formula	symmetry	case	functional	remark	result
N-terminated ε-TaN(101̄1) with one Ta atom 3.7 Å below the surface replaced by Si	-	-	RPBE on rescaled rev-vdW-DF2 geometries	the same calculation in rev-vdW-DF2 missed its lab check on pure metals; metastable, as a structure with a displaced host atom lies lower	Si-for-Ta substitution energy vs. solid silicon and tantalum 4.41 eV
P-substituted SiGe (F-43m, 1.56% P occupancy on the Ge site, 3.7×10²⁰ cm⁻³)	-	ordered alloy, periodic dopants in charge state q = 0, undoped lattice parameters from r2SCAN, w/o SOC	HSE06 on r²SCAN geometries	not checked against measurements	doping-induced valence band edge shift (aligned at the host cores) -0.027 eV; remaining spectral weight at the top of the valence band 99 %; P share of the VB edge 0.5 %; ΔE_CBM (doped minus undoped, host cores aligned) -0.053 eV; CBM spectral weight 97 %; projection of the CBM state onto P 2.5 %
S substituting for Si at the coincidence interface of C54 TiSi2(001) with Ta-terminated WC-type TaN(0001)	-	a single solute atom per 1.38 nm², 7:19 in-plane cell ratio, misoriented by 4.2°, TaN strained -1.2%/-1.8%, shortest axis taken as a and longest as c	RPBE	the same calculation in r2SCAN missed its lab check; an idealized interface, with no sites tried inside the TaN; the conductor would break within itself first	ΔW_sep per solute atom (Rice-Wang), solute on the TaN fracture surface, negative for embrittlement -1.94 eV
HfSiO₄	I4₁/amd, No. 141	S_{O}	HSE06	a further charge may be stable	q_max (stable charge states) 4 e; lower limit of the stable charge states -2 e
amorphous indium gallium zinc oxide with an atomic ratio of In:Ga:Zn = 2:1:1	-	O atom (bonded to 2 In and 1 Ga; to 3 In and 1 Ga without the defect; 3.40 Å from the defect) at an O vacancy holding two H (charge +2; as one H on metal and a hydroxyl; the missing O was bonded to 2 Ga and 1 Zn; nearest metals Ga at 1.8 Å, Ga at 1.9 Å, Zn at 2.1 Å, Ga at 2.5 Å and Ga at 3.7 Å)	r2SCAN	not checked against measurements; a learned potential made the glass; without the cell's charged background, about 0.2 eV higher per unit of positive charge; with the core hole its sign may differ	O 1s BE shift (initial state only) vs. mean O BE of the defect-free film 0.48 eV; initial-state contribution to the O 1s binding energy shift, referenced to the same atom with no defect present 0.30 eV
ceria (CeO₂)	Fm3̄m, No. 225	Moᵢ	HSE06	a lower state may be missing; a charge may not be stable; this method missed its lab check on levels	0–0 transition energy for hole capture starting from charge state +3 1.87 eV; reorganization energy for hole capture by the q = +3 defect 0.62 eV; average phonon energy ⟨ħω⟩ for hole trapping at a defect of charge +3 56 meV; Huang–Rhys factor S (lower bound, hole capture, q = +3) 11.2; classical hole capture barrier (q = +3) 0.62 eV; photoluminescence peak energy for radiative recombination of a valence-band hole with the defect in charge state +3 1.25 eV
bare Ru(0001)	-	reaction HfCpCl3 → Hf(C5H5)Cl2* + Cl* (HfCpCl3 = trichloro(cyclopentadienyl)hafnium) at a full inhibitor layer of aniline (bound by aniline → C6H6N* + ½ H2; 1.9 per nm²), less one molecule per cell,, 1.57 nm² cell, gas at 10 Pa	transition-state theory on rev-vdW-DF2//r²SCAN+rVV10	not checked against measurements; an unconfirmed saddle; with estimated vibrations	log10 of the back-reaction rate constant in s⁻¹ at 250 °C 9.5; base-10 logarithm of the per-site forward rate in s⁻¹ at 250 °C, assuming no reverse reaction 4.1
amorphous indium gallium zinc oxide with an atomic ratio of In:Ga:Zn = 5:1:6	-	13 non-hydroxyl O atoms (those within 4 Å of the defect) at interstitial H (charge -1; as a hydroxyl; nearest metals In at 2.5 Å, In at 2.6 Å, Zn at 2.6 Å, Zn at 2.7 Å and In at 2.9 Å)	r2SCAN	not checked against measurements; a learned potential made the glass; it may ionize in a larger cell; metals trap two of the electrons, and in HSE06 such forms are almost never as stable as charge +1; includes a lasting rearrangement of the glass; without the cell's charged background, about 0.2 eV higher per unit of positive charge	average initial-state O 1s BE shift vs. the same atoms in the defect-free cell -0.07 eV
the gas-phase dissociative electron attachment e⁻ + SbH2(SiMe3) → SbH2 + SiMe3⁻	-	-	CCSD(T)//ωB97X-D3(BJ)	not checked against measurements	thermodynamic threshold energy at 0 K 1.66 eV
gas-phase oxidative addition Ir(MeCp) + SiH4 → IrH(MeCp)(SiH3)	-	-	ωB97X-D3(BJ)	-	first reactant's Hirshfeld charge on iridium 0.03 e; length of the silicon–hydrogen bond that reacts in the second reactant 1.48 Å; second-reactant Mayer bond order for the Si–H bond that undergoes reaction 0.96; Hirshfeld partial charge on the Si atom of the second reactant 0.29 e
O vacancy with added H near the amorphous Al₂O₃/amorphous InGa₃Zn₂O₈ interface	-	1.1 angstroms inside the InGa₃Zn₂O₈ (amorphous) from interface 1	HISS	one site in one model; a lower structure may be missing; the passivant doesn't stay bonded at the defect; includes a wider rearrangement of the stack; an unsure charge correction; not checked against measurements	energy change on passivation, atoms exchanged with H₂ molecules, Fermi level at midgap of amorphous InGa₃Zn₂O₈ (negative if exothermic) -2.28 eV
bare, unpassivated (1̄11) surface of the monoclinic polymorph of ZrO₂	-	surface Zr atom (bonded to 6 O, and to O of the adsorbate; 1.3 Å below the adsorbate-free surface's top heavy atom; one of 2 alike) beside reacted acetylacetone (enol) (split into C5H7O2 (on Zr) and H (on O)), adsorbed at a surface density of 0.75 × 10¹⁴ per cm²	r²SCAN ΔSCF on r²SCAN+rVV10 geometries	its lab check passed, but had no case like this; its calibration, in a metal, may not carry over; other products may be lower; less sure for a transition metal in a compound	Zr 3d5/2 XPS peak position on a binding-energy scale zeroed at the adsorbate-free surface's vacuum level and calibrated with one measured line 186.82 eV
clean (111) facet of Cu₂O	-	ordered monolayer of the phosphonic acid C10H6F17O3P (R-PO(OH)2 → RPO3H* + H*, R = 1H,1H,2H,2H-perfluorodecyl, H* on a surface anion), coverage 1.61 molecules nm⁻², 1 per surface cell	rev-vdW-DF2	this kind of calculation missed its lab check; a non-stoichiometric surface may be more stable; protons moved, so the layer isn't quite the equation's product; includes a rearrangement of the surface	monolayer thickness (top atom of the uncoated surface to top atom of the molecules, excluding H) 8.6 Å
Mo(100) with one Mo atom 3.0 Å below the surface replaced by Ge	-	-	r²SCAN+rVV10 on rescaled rev-vdW-DF2 geometries	the same calculation in rev-vdW-DF2 missed its lab check on pure metals	Ge-for-Mo substitution energy vs. solid germanium and molybdenum -0.10 eV; impurity segregation energy, E(this site) − E(same site type 4.6 Å deep) -0.47 eV
amorphous InGaZnO4 (cooled at 3 K/ps)	-	O atom (bonded to 3 In; 3.21 Å from the defect) at interstitial H (charge -1; as H on metal; nearest metals Zn at 1.7 Å, Zn at 1.9 Å, In at 2.2 Å, Ga at 2.7 Å and Ga at 3.1 Å)	LAK on r²SCAN geometries	such values missed their lab check; a learned potential made the glass; usually not the lowest form at this charge; includes a lasting rearrangement of the glass	¹⁷O QCC (C_Q) 4.00 MHz
β-Si₃N₄(0001) with 6.0 OH/nm² and 6.0 NH/nm²	-	MoO2Cl2 adsorbed on a full inhibitor layer of bis(dimethylamino)dimethylsilane (bound by SiMe2(NMe2)2 + H* → SiC4H12N* + C2H7N; 2.0 per nm²), less one molecule per cell,, surface cell area 1.50 nm², p = 10 Pa	transition-state theory on r²SCAN+rVV10	not checked against measurements; the slab has a lower form; with estimated vibrations	base-10 logarithm of the equilibrium fractional coverage of the intact adsorbate at 400 °C, without reactions -6.0
CN on Se's site in free-standing monolayer 2H-WSe2	-	-	r²SCAN+rVV10	a lower bound, as the guest's own compounds aren't counted; not checked against measurements	neutral-defect formation energy (tungsten-rich, C from graphite, N from gaseous N₂) 2.41 eV; neutral-defect formation energy (selenium-rich, C from graphite, N from gaseous N₂) 3.22 eV
alpha-cristobalite SiO₂ (101) surface, single silanol coverage 4.9 /nm²	-	reaction O-Sn(NMe2)3* + OH → O-Sn(NMe2)2(NMeCH2)* + H2O (hydrogen abstraction by a radical; following O-H* + Sn(NMe2)4 → O-Sn(NMe2)3* + HNMe2; the grafted Sn is bonded to one O of the surface), in-plane supercell area 1.63 nm²	r²SCAN+rVV10	not checked against measurements	ΔE_rxn from the separated reactants to the separated products -1.28 eV; E(separated products, best site found) − E(separated reactants) -1.60 eV; reaction energy from separated reactants to adsorbed products, before desorption -1.83 eV; energy needed to release the adsorbed product into the gas phase 0.56 eV
W	Im3̄m, No. 229	C atoms randomly occupying interstitial sites, 6.0 defects per 100 lattice sites	LDA on PBEsol geometries	-	electronic density of states at the Fermi energy, N(E_F) 0.52 states/(eV atom)
an O vacancy near the interface of SiO2 on the polar faces of GaN	-	4.8 Å into the amorphous SiO2 from interface 2, the N face, (000-1), of GaN against SiO2, at a site bonded to 2 Si	TASK	one site in one model; a metastable level in HSE06; the same calculation in HSE06 missed its lab check	ε(+1/0) − E_VBM, GaN 0.67 eV
the gas-phase reaction Y(NMe2)3 → YH(NMe2)2 + MeN=CH2	-	-	transition-state theory on ωB97M-V//PBE0-D3(BJ)	not checked against measurements; the saddle lies below the separated products	decadic logarithm of k∞ in s⁻¹ at a temperature of 200 °C -1.3; decadic logarithm of k∞ in s⁻¹ at a temperature of 300 °C 2.2; decadic logarithm of k∞ in s⁻¹ at a temperature of 400 °C 4.7
rutile TiO2	-	(111) film strained 50% of the way to the lattice of RuO2, space group C2/m, the ideal rutile cell's axes a ≤ b, single domain at 0 K and fixed strain	PBEsol	the same calculation in r2SCAN+rVV10 missed its lab check; undoped rutile TiO2 comes out much too soft	secant permittivity along the film normal between ±1 MV/cm 352; induced out-of-plane polarisation at a field of 1 MV/cm 31.10 μC cm⁻²; energy-storage density W at 1 MV/cm normal to the film 13.24 J/cm³
amorphous indium gallium zinc oxide with an atomic ratio of In:Ga:Zn = 1:3:6	-	O atom (neighbours Ga at 1.82 Å (which has 4 O), Zn at 1.90 Å (4 O), Ga at 2.06 Å (5 O)), sample 3, generated by quenching, no defect introduced, smeared by 1 eV, energy axis anchored to the peak position measured for ZnO	LAK with a full core hole on r²SCAN geometries	not checked against measurements; a learned potential made the glass	σ_peak (O K-edge absorption, 1st of 5 peaks) 0.83 Mb; cross section at the 2nd of 5 maxima in the O K-edge NEXAFS 0.93 Mb; absolute height of the 3rd of 5 oxygen K-edge absorption peaks 0.64 Mb; photoabsorption cross-section σ at O K-edge peak 4 of 5 0.50 Mb; photoabsorption cross-section σ at O K-edge peak 5 of 5 0.42 Mb
R3m-phase InGaZnO₄ doped on the Ga site at Zr/(Zr + Ga) = 11.1 at.% (1.4×10²¹ Zr atoms/cm³)	-	crystal with separate Ga and Zn layers, neutral dopants in a periodic supercell, undoped r2SCAN lattice parameters, without SOC	TASK on r²SCAN geometries	not checked against measurements	free electrons per dopant 1
gaseous WCpH2⁻	-	triplet, anion of: (cyclopentadienyl)dihydridotungsten	PBE0-D3(BJ)//ωB97X-D3(BJ)	the singlet is spin-contaminated, so the true gap may differ much	relative electronic energy of the singlet (triplet = 0) 0.20 eV
gaseous AlH2F	-	name: fluorodihydridoaluminium	ωB97M-V//ωB97X-D3(BJ)	-	vertical ionization energy 11.64 eV; adiabatic ionization potential 11.03 eV
gas-phase dissociative electron attachment e⁻ + SiCl3(OMe) → SiCl3 + OCH3⁻	-	-	CCSD(T)//ωB97X-D3(BJ)	not checked against measurements	thermodynamic threshold energy at 0 K 3.59 eV
bare (110) face of RuAl	-	C atom (in C2H5Ga; bonded to 3 H and C) of reacted GaEt3 (split into C2H5Ga (on Al and Ru) and 2 × C2H5 (on Ru)), adsorbed at a surface density of 1.00 × 10¹⁴ per cm²	r²SCAN ΔSCF on r²SCAN+rVV10 geometries	not checked against measurements; other products may be lower	initial-state part of the C 1s shift (relative to C bonded to 3 H and C in gaseous GaEt3, after adding the adsorbate-free surface's work function) 1.11 eV
bare Pt(111)	-	reaction Cl* + SiMe3* → SiMe3Cl (ligand's removal by a reducing agent's fragment; following SiMe3Cl → SiMe3* + Cl*; the grafted Si is bonded to one Pt of the surface), 1.07 nm² cell	RPBE//r²SCAN+rVV10	not checked against measurements; its electronic state is in doubt	forward reaction barrier, E_a,fwd 1.08 eV; reverse activation energy from the adsorbed products 1.15 eV
w-AlN	-	S_{N}, charge state +1, free-carrier scattering neglected, defect concentration 1 × 10²⁰ cm⁻³, directionally averaged	r²SCAN + T-matrix and Boltzmann transport	this method missed its lab check on dopants that give free carriers	LTC at 300 K with the defect modelled solely by its mass difference ΔM 287 W/(m K)
isolated Ge⁰–Rh⁰ atom pair	-	lowest electronic state found, relative to the separated-atom limit	scalar-relativistic ωB97M-V	not checked against measurements	interaction energy ΔE_int at 1.3 Å 35.49 eV; interaction energy ΔE_int at 1.4 Å 20.31 eV; interaction energy ΔE_int at 1.5 Å 10.78 eV; interaction energy ΔE_int at 1.6 Å 4.802 eV; interaction energy ΔE_int at 1.8 Å -1.091 eV; interaction energy ΔE_int at 2 Å -2.912 eV
ion-pair production in the gas phase (e + WO₂I → WO₂⁺ + I⁻ + e)	-	-	PBE0-D3(BJ)//ωB97X-D3(BJ)	not checked against measurements	thermodynamic threshold energy at 0 K 9.28 eV